compound  space group  system  theory  result
Bi2S2Te  I4/mmm  -  SG4  lowest optical phonon at the zone centre (negative if imaginary) -44.89 cm⁻¹
Hf-Al-Pb compound Hf4AlPb  I422  -  HSE06 hybrid DFT  lowest optical phonon at the zone centre (negative if imaginary) 56.79 cm⁻¹
ordered Ge0.2Si0.8  I-4m2  at 0.5 GPa  Tersoff (force field)  lowest optical phonon at the zone centre (negative if imaginary) 101.9 cm⁻¹
magnesium lutetium hafnium oxide (MgLu2HfO6)  R-3  -  HSEsol  lowest optical phonon at the zone centre (negative if imaginary) 115.2 cm⁻¹
Pd-Ni-Ga compound PdNi2Ga  P4/mmm  -  DFT (PBEsol)  lowest optical phonon at the zone centre (negative if imaginary) 126.0 cm⁻¹
CBrN  Pmmn  at 2 GPa  DFT-LDA  lowest optical phonon at the zone centre (negative if imaginary) 88.63 cm⁻¹
NbCd3  Pm-3m  -  HSE06 hybrid DFT  lowest optical phonon at the zone centre (negative if imaginary) 106.1 cm⁻¹
SnGeSi  P-3m1  +5.4% shear strain between [11-20] and [1-100]  HSE06 hybrid DFT  lowest optical phonon at the zone centre (negative if imaginary) 43.86 cm⁻¹
HfNbSi2O7  C2  on the lattice of HfVSi2O7  DFT (PBEsol)  lowest optical phonon at the zone centre (negative if imaginary) -72.73 cm⁻¹
InAl2BP4  R3m  -  DFT (PBEsol)  lowest optical phonon at the zone centre (negative if imaginary) 54.37 cm⁻¹; mean lattice thermal conductivity at 300 K 6.393 W/(m K); lattice thermal conductivity across the c axis at 300 K 7.545 W/(m K); mean lattice thermal conductivity at 300 K with a single isotope of each element 6.399 W/(m K)
Ni-Cu compound NiCu  R-3m  -  DFT (PBEsol)  lowest optical phonon at the zone centre (negative if imaginary) 95.83 cm⁻¹
CsRb2KH4  P4/mmm  -4.5% biaxial strain in the (001) plane, other dimensions held  DFT (PBEsol)  lowest optical phonon at the zone centre (negative if imaginary) 23.79 cm⁻¹
PtAu2Al  I-4m2  -  HSE06 hybrid DFT  lowest optical phonon at the zone centre (negative if imaginary) 55.37 cm⁻¹
GeSSe  P3m1  on the lattice of HfSSe  r²SCAN+D3(BJ)  lowest optical phonon at the zone centre (negative if imaginary) 17.08 cm⁻¹
zirconium lead oxide (ZrPbO4)  I4_1md  -  r2SCAN meta-GGA  lowest optical phonon at the zone centre (negative if imaginary) 52.87 cm⁻¹
ScCu2NiB  P4/mmm  -  DFT (PBEsol)  lowest optical phonon at the zone centre (negative if imaginary) -124.8 cm⁻¹
Ti2SiC  P4/mmm  -0.5% uniaxial strain along [100]  DFT-LDA  lowest optical phonon at the zone centre (negative if imaginary) 75.84 cm⁻¹
CaCdOSe  P6_3mc  -  MACE-MPA-0+D3(BJ) (machine-learned potential)  lowest optical phonon at the zone centre (negative if imaginary) 42.28 cm⁻¹
Ti-Cu compound TiCu5  F-43m  -  DFT (PBEsol)  lowest optical phonon at the zone centre (negative if imaginary) 70.73 cm⁻¹; electron-phonon coupling constant λ 0.930; electrons' mean free path at 300 K 1.542 nm
Ni3SnN  Pm-3m  +3% biaxial strain in the (111) plane, other dimensions held  DFT (PBEsol)  lowest optical phonon at the zone centre (negative if imaginary) -68.82 cm⁻¹
rubidium cadmium indium fluoride (RbCdInF6)  P312  -  r2SCAN meta-GGA  lowest optical phonon at the zone centre (negative if imaginary) 63.56 cm⁻¹; mean electronic relative permittivity 1.994; long-wavelength refractive index (mean over directions) 1.412; birefringence (extraordinary less ordinary index) -0.059
MgGa2SiN4  I-42m  -3% biaxial strain in the (001) plane  DFT (PBEsol)  lowest optical phonon at the zone centre (negative if imaginary) 208.6 cm⁻¹; mean lattice thermal conductivity at 300 K 91.42 W/(m K); lattice thermal conductivity across the c axis at 300 K 93.80 W/(m K); lattice thermal conductivity along the c axis at 300 K 86.68 W/(m K); mean lattice thermal conductivity at 300 K with a single isotope of each element 98.22 W/(m K)
V-Fe-Al compound VFe2Al  Fm-3m  -  DFT (PBEsol)  lowest optical phonon at the zone centre (negative if imaginary) 236.8 cm⁻¹
Ba-Hg-Cu compound Ba2HgCu  R3m  -  r2SCAN meta-GGA  lowest optical phonon at the zone centre (negative if imaginary) 40.08 cm⁻¹